Computed values

We ran LDA on orthorhombic TlSbS3 [Cmc2_1, #36] and found that its average volume per atom is 22.9 Å^3/atom.
When tetragonal AgIn3P2Se2 [P-4m2, #115] is calculated with LDA, the G_VRH is 19.85 GPa, the Hill Young's modulus EH is 53.94 GPa, the elastic tensor component C11 is 97.83 GPa, the elastic tensor component C12 is 36.99 GPa, the elastic tensor component C13 is 54.68 GPa and the elastic tensor component C33 is 84.40 GPa.
We ran Stillinger-Weber (force field) on trigonal Cd3HgS2Se2 [P3m1, #156] and found that its G_VRH is 31.69 GPa, its Hill Young's modulus EH is 80.15 GPa, its elastic tensor component C11 is 101.5 GPa, its elastic tensor component C12 is 36.05 GPa, its elastic tensor component C13 is 32.53 GPa and its elastic tensor component C33 is 105.9 GPa.
We ran GGA-PBEsol on trigonal In3Al3P2Sb4 [P3m1, #156] (under an applied pressure of 6 GPa) and found that its wavenumber of the lowest-lying optical phonon at the Brillouin zone centre (negative if imaginary) is 19.98 cm^-1.